Calculated properties

formula & space group & case & theory & remark & result \\
\hline
RuAl & Pm-3m & Ar on Ru's site & LAK + defect scattering theory & not checked against measurements & dilute-limit defect resistivity per at.% 12.7 μΩ cm per at.% \\
hexagonal TaSi$_{2}$(10-10) & P6$_{4}$22 & outer planes as cut: Si2/Ta/Si2/Si at depths of 0.0/0.7/1.3/2.0 Å & optB88-vdW//rev-vdW-DF2 & not checked against measurements & surface formation energy (at mid-range chemical potentials) 2.25 J m-2 \\
amorphous In2O3 & - & In atom (bonded to 5 O; 3.94 Å from the defect) at interstitial H (charge -1; as a hydroxyl; nearest metals In at 2.5 Å, In at 2.5 Å, In at 2.6 Å, In at 2.8 Å and In at 2.8 Å) & r²SCAN & such values missed their lab check, which had only other elements; a learned potential made the glass; it may ionize in a larger cell; metals trap two of the electrons, and in HSE06 such forms are almost never as stable as charge +1; includes a lasting rearrangement of the glass & indium-115 quadrupolar coupling C_Q -138 MHz; electric-field-gradient (EFG) asymmetry η 0.57 \\
GaN(0001), with three Cl for every four top Ga atoms & - & surface Cl atom (bonded to Ga; level with the surface's top heavy atom; one of 3 alike) & r2SCAN on r2SCAN+rVV10 geometries & the slab has an unscreened polarization field & initial-state Bader charge of Cl (no core hole) -0.60 e; Bader charge of Cl with the core hole (hole charge included) 0.08 e \\
quartz (SiO$_{2}$) & P3$_{2}$21 & $\mathrm{Fe_{Si}}$ center, charge -1, spin 5/2, about C2 symmetry, nucleus: O with 2 Si at 1.60 to 1.63 Å, 4.03 Å from the atom with the most spin, mean of 2 alike & HSE06 & - & ¹⁷O isotropic hyperfine coupling constant -0.30 MHz; uniaxial hyperfine constant b of the oxygen-17 nucleus (A∥ = a + 2b) -0.21 MHz; C$_{Q}$(¹⁷O) -5.14 MHz; EFG asymmetry (V$_{xx}$ − V$_{yy}$)/V$_{zz}$ 0.30; atomic spin population (Voronoi partitioning) 0.002 electrons; atomic p spin population ρ$_{p}$ (PAW sphere) 0.002 electrons \\
Si & - & ($\mathrm{Sn_{Si}}$ + $\mathrm{V_{Si}}$) complex, charge 0, spin 1, about D3d symmetry, nucleus: Si with 4 Si at 2.35 to 2.36 Å, 3.89 Å from the atom with the most spin, mean of 12 alike & HSE06 & the ground state is unsure & atomic spin population (Voronoi partitioning) 0.019 electrons; s-projected spin magnetization within the atom's PAW sphere 0.001 electrons; atomic p spin population ρ$_{p}$ (PAW sphere) 0.008 electrons; d contribution to the site's PAW-sphere spin magnetisation 0.001 electrons \\
an isolated pair of neutral W and Au atoms & - & lowest electronic state found, spin-unrestricted & scalar-relativistic r2SCAN & - & N↑ − N↓ at 1.6 Å separation 5; N↑ − N↓ at 1.8 Å separation 5; N↑ − N↓ at 2 Å separation 5; N↑ − N↓ at 2.2 Å separation 5; N↑ − N↓ at 2.4 Å separation 5 \\
CH$_{4}$ on clean Ru(0001) & - & coverage 0.99 per nm², intact & r2SCAN+rVV10 & - & d$_{min}$(H_ads-Ru_surf) 2.31 Å; largest Δd(C-H) on adsorption 0.016 Å \\
Σ5 (310)[001] symmetric tilt grain boundary in diamond-cubic Ge & - & - & GGA-PBEsol & not checked against measurements & grain boundary energy per unit area 0.260 J m-2 \\
aqueous-phase hydrolytic Si–Br bond scission facilitated by HF in the SiH(SiH$_{3}$)$_{2}$–Br cluster representing a halogen-etched Si surface & - & 3 further explicit waters, etchant at 1 mol/L, associative path & ωB97M-V/C-PCM//B3LYP-D4 & this method missed its lab check; no saddle was found, so a constrained structure stands in for it & first transition-state free energy referenced to the reactants at infinite separation (silicon–oxygen bond formation, 25 °C) 32.5 kJ/mol \\
bare W(110) & - & reaction MoCl5 → MoCl5* (between the inhibitors) at a full inhibitor layer of C6H6 (bound by C6H6 → C6H5* + ½ H2; 2.7 per nm²), 1.48 nm² cell & optB88-vdW//r2SCAN+rVV10 & not checked against measurements; the inhibitors move aside, over an unknown barrier; the top may be a constrained point on the way into the layer & transition-state energy relative to the separated reactants 0.05 eV \\
rutile SnO$_{2}$ & - & $\mathrm{V_{Sn}}$ center, charge -1, spin 1/2, about C1 symmetry, nucleus: Sn with 6 O at 1.92 to 2.25 Å, 3.0 Å from the atom with the most spin & HSE06 & the state is in doubt; the isotropic part lacks core polarization & ¹¹⁹Sn isotropic hyperfine parameter 58.4 MHz; axial hyperfine parameter b(¹¹⁹Sn) in A∥ = a + 2b 2.18 MHz \\
hexagonal ReB$_{2}$ & - & - & r2SCAN + SOC & not checked against measurements & electron-phonon mass enhancement parameter λ 0.234; λ$_{tr}$ along the a axis 0.279; transport EPC constant λ$_{tr}$ (c axis) 0.262; logarithmically averaged phonon energy ħω_log 35.3 meV \\
am-InGaZnO$_{4}$ & - & Zn atom (bonded to 4 O at 1.85 to 2.17 Å), defect-free, quenched sample 7 & r²SCAN & such values missed their lab check; a learned potential made the glass; the sign means little, as η is near 1 & zinc-67 quadrupolar coupling C_Q -35.6 MHz; electric-field-gradient (EFG) asymmetry η 0.92 \\
MoI3 & P63/mcm & - & rev-vdW-DF2 & has imaginary modes; open d shells are described poorly without a U; only collinear orders in a small cell were searched & net magnetisation per formula unit 0.00 μB; highest magnetic moment on any atom 2.00 μB \\
amorphous oxide with a metal composition of In:Ga:Zn = 4:1:1 & - & O atom (bonded to 3 In; to 4 In without the defect; 3.30 Å from the defect) at an O vacancy holding two H (charge +2; as one H on metal and a hydroxyl; the missing O was bonded to 3 In and 1 Ga; nearest metals In at 2.2 Å, In at 2.2 Å, In at 2.3 Å, Ga at 2.4 Å and In at 3.1 Å) & LAK on r2SCAN geometries & such values missed their lab check; a learned potential made the glass & ¹⁷O QCC (C_Q) 2.80 MHz \\
vacancy of P beside a vacancy of P across the layer in free-standing monolayer phosphorene & - & - & HSE06 & depends on the cell's size; not checked against measurements & complex binding energy for neutral defects (energy cost of separating the pair) 1.23 eV \\
monoclinic ZrHfO$_{4}$ & Pc & ($\mathrm{Al_{Hf}}$ + $\mathrm{Al_{Zr}}$) complex, polar orthorhombic phase, Hf and Zr in alternate (001) planes, charge -2, atom: Al with 6 O at 1.88 to 2.16 Å, part of the defect & r²SCAN & - & ground-state partial charge on aluminum from Bader analysis 2.52 e \\
CH$_{3}$C(CH)N_ads on molybdenum (110) & - & - & rev-vdW-DF2 & - & net Bader charge of the adsorbate -1.37 e; ΔΦ upon adsorption (1 adsorbate per 1.12 nm²) -0.42 eV; wavenumber of the stiffest harmonic adsorbate mode 3035 cm⁻¹ \\
hydroxyl-terminated α-Al$_{2}$O$_{3}$(0001), 15.3 bridging OH per nm² & - & reaction O-H* + SiMe3(OEt) → O-SiMe3* + EtOH (first ligand exchange), 1.37 nm² cell & HSE06-D3(BJ)//r2SCAN+rVV10 & r2SCAN+rVV10 missed its lab check on barriers & activation barrier relative to the adsorbed state 1.63 eV; transition-state energy relative to the separated reactants 0.72 eV; reverse activation barrier with an intermediate as starting state 0.20 eV; ΔE‡_overall, largest rise from any state to a subsequent one, desorption step included 2.37 eV \\
amorphous HfO$_{2}$ film on amorphous SiO$_{2}$ & - & Si atom (bonded to 4 O at 1.58 to 1.64 Å; 5.3 Å into the amorphous SiO2 from the interface) in a stack & HSE06 & one small model of the interface & q_Si (IAO, ground state) 1.85 e \\
Si-substituted anatase TiO$_{2}$ (1 Si on Ti sites per 8 formula units) & - & (001) film at 0% biaxial strain, space group P-42m, the ideal anatase cell's axes a ≤ b & r2SCAN+rVV10 & this method missed its lab check; r2SCAN+rVV10 missed a lab check of how strain shifts anatase's soft mode & soft-mode frequency (E ∥ a) 273 cm⁻¹; frequency of the b-polarised soft phonon 273 cm⁻¹; soft phonon frequency for polarization along c 241 cm⁻¹; fraction of the a-axis ionic permittivity due to the soft mode 0.31; fraction of the b-axis ionic permittivity due to the soft mode 0.31; c-axis soft-mode contribution normalized to the c-axis ionic dielectric constant 0.11 \\
hydroxylated monoclinic HfO2(-111), with 2.3 terminal OH and 2.3 bridging OH per nm² & - & Cl atom (bonded to Si, and to Hf of the surface; Cl-Si 2.14 Å, Cl-surface Hf 2.99 Å) of intact adsorbed SiCl4, coverage 0.76 per nm² & HSE06 ΔSCF on r2SCAN+rVV10 geometries & not checked against measurements; at best metastable, as a reacted form is lower & chemical shift ΔE$_{b}$ of the chlorine 2p3/2 binding energy relative to chlorine bonded to silicon in SiCl$_{4}$ vapour -1.77 eV \\
TaI$_{5}$_ads → TaI$_{4}$_ads + I_ads on aluminum-terminated Al$_{3}$Ta(110) & - & - & harmonic transition-state theory on RPBE//rev-vdW-DF2 & - & log10 k$_{f}$(200 °C) in s⁻¹ 9.7; log10 k$_{f}$(300 °C) in s⁻¹ 10.2; log10 k$_{f}$(400 °C) in s⁻¹ 10.6; common logarithm of the rate constant of the back reaction in s⁻¹ per site, at 300 °C and unit coverages -1.9; common logarithm of the reaction probability per molecule striking the surface from the gas at 300 °C 0.0 \\
interstitial oxygen at the coincidence boundary between the (110) face of tetragonal WSi$_{2}$ and the Ti-terminated TiN(111) surface & - & one solute atom per 0.71 nm², matched at 4:9 surface cells, rotated by 0.2°, TiN strained by 1.2% and 0.4% & r²SCAN & this method missed its lab check; an idealized interface, with no sites tried inside the TiN; the conductor would break within itself first & Rice-Wang embrittlement energy per solute atom, signed negative for embrittlers and positive for cohesion enhancers, solute ending up on the TiN fracture surface -3.00 eV; change in work of separation per unit area, solute on the TiN fracture surface -0.68 J m-2 \\
unsupported (001) nanosheet comprising 3 cationic layers of orthorhombic Pca21-ZrO$_{2}$ & - & polar axis c, 1×2 cell, with 1 × (O²⁻ added on the positive face and O²⁻ taken off on the negative face) per 53 Å² cell & HSE06 on r2SCAN+rVV10 geometries & not checked against measurements; it may have no barrier to the lower form; only metastable & surface formation energy (mean of both faces) 1.75 J m-2; E − E(bulk monoclinic P21/c) 1035.8 meV per cation; difference in vacuum energy level, positively poled face minus negatively poled face 0.76 eV \\
gas-phase dissociation MoCpBr2⁻ → MoCpBr + Br⁻ & - & - & ωB97M-V//ωB97X-D3(BJ) & not checked against measurements & D(0 K) 1.96 eV \\
amorphous indium zinc oxide (In:Zn = 1:5 in atomic ratio) with interstitial hydrogen & - & 150-atom sample no. 4 & HSE06 + transition-state theory with r2SCAN prefactors & a learned potential made the glass; the activation energy is too high, to judge by measurements & E$_{a}$(D) of the defect (q = +1, 100–400 °C) 0.97 eV; log₁₀(D₀ / cm² s⁻¹) for charge state +1, 100–400 °C -3.1 \\
In adatom on a free-standing InSe monolayer containing a single top-layer Se vacancy & - & at the transition state for passing through & r2SCAN+rVV10 & - & sheet deformation energy 3.15 eV \\
Si_Hf–V_O pair at the 180° domain wall lying in the (010) plane of the polar o-phase (Pca2₁) of Hf$_{0.5}$Zr$_{0.5}$O$_{2}$ & - & with the tetragonal pattern kept and the polar layers in register, cations ordered in planes that alternate along c, charge 0, defect at (0, 0, 0) and (0.25, -0.25, 0.25) of the non-polar parent's cell, 3-fold O site, one defect per 53 Å² of wall & r2SCAN+rVV10 & - & minimum Si bond length at the lowest-energy domain-wall site 1.67 Å; Bader partial charge of the silicon atom at its most favorable site at the domain wall 3.30 e; shortest bond length of Si in the energetically favoured domain 1.67 Å; Si Bader charge in the more stable domain 3.30 e \\
cubic Rh & Fm-3m & Cr replacing Rh at the peak of the γ-surface path for a 1/6[11-2] displacement on (111) & r²SCAN & - & magnetic moment of the chromium atom on the lattice site closest to the fault 2.63 μB; magnetic moment of Cr far from the fault 2.49 μB \\
hexagonal La2O3 & P-3m1 & Mn on La's site, net spin 2 μB at charge +4 and 1 μB at charge +3 & r²SCAN & the spin is unsure; may be a broken-symmetry spin state; one charge would lose its carrier to a band; the host also self-traps holes; such barriers missed their lab check, and real ones can be far lower & classical hole-capture energy barrier from the crossing of the configuration-coordinate curves, initial charge +3 0.30 eV \\